Computed values

HfZrSn<sub>2</sub>Se<sub>8</sub> (space group P-3m1, No. 164), Se-site As (site 2 of 4), 1/24 substitution
functional: vdW-DF2
remark: doubtful
energy of substitution: 1.37 eV

(11-20)-oriented Ti<sub>6</sub>NO<sub>2</sub> surface (space group P-31m, No. 162), film thickness 5.1 Å
functional: r²SCAN
average DOS within approximately ±0.2 eV of the Fermi level: 1.231 states/eV per atom

(100)-oriented Hf<sub>5</sub>TiN<sub>5</sub> surface (space group C2/m, No. 12), film thickness 9.4 Å
functional: HSE06
calculated electronic band gap: 0.00 eV

(101)-oriented Tl<sub>2</sub>SeI<sub>4</sub> surface (space group I4/mmm, No. 139), film thickness 5.9 Å
functional: PBEsol
calculated minimum direct band gap: 1.342 eV

Pt<sub>2</sub>CuS<sub>4</sub> (space group P-1, No. 2), S-site I (next to 2 Cu and 2 Pt), 1/24 substitution
functional: r²SCAN
energy of substitution: 1.09 eV

MgVO<sub>3</sub> (space group Cmcm, No. 63), Mg-site Bi, 1/6 substitution
functional: PBE0
remark: doubtful
calculated widest DOS gap near the Fermi level E<sub>F</sub>: 2.338 eV

(100)-oriented SrMgAu<sub>5</sub> surface (space group I-4m2, No. 119), film thickness 14.3 Å
functional: rev-vdW-DF2
average DOS within approximately ±0.2 eV of the Fermi level: 0.291 states/eV per atom

Rb<sub>2</sub>KCoH<sub>6</sub> (space group Fm-3m, No. 225)
functional: HSE06
ΔE<sub>f</sub>: -0.26 eV per atom

HfSe<sub>5</sub> (space group Cmcm, No. 63), neutral Se vacancy (6-fold site), Hf-rich case, periodic cell with 36 atoms
functional: rev-vdW-DF2
formation energy: 0.68 eV

Ti9Sc2Al25 (space group Cm), close pair
functional: BEEF-vdW
remark: doubtful: it includes the strain energy of another functional's geometry
pair association energy (negative favors association): 0.546 eV

Mg3AlSc2Cd2 (space group Immm)
functional: PET-OMAD-S (machine-learned potential)
ΔE<sub>f</sub>: -0.22 eV per atom

chalcopyrite copper gallium selenide (space group I-42d, No. 122)
functional: LDA
calculated electronic band gap: 0.00 eV
experiment: band gap = 1.63 eV (chalcopyrite, 298 K)

Hf<sub>2</sub>Ti<sub>2</sub>BiSb (space group I4mm, No. 107), Sb-site Ga, 1/5 substitution
functional: HSE06
average DOS within approximately ±0.4 eV of the Fermi level: 0.498 states/eV per atom

MgYAu2 (space group Fm-3m), In substituting for Au, 1 in 16
functional: OFR2
average DOS within approximately ±0.4 eV of the Fermi level: 0.516 states/eV per atom

tantalum(IV) sulfide (TaS<sub>2</sub>), freestanding sheet
functional: r²SCAN
WF: 5.13 eV

(010)-oriented Sr<sub>3</sub>SeTe<sub>2</sub> surface (space group Immm, No. 71), film thickness 13.0 Å
functional: PBEsol
surface energy per unit area: 0.33 J m-2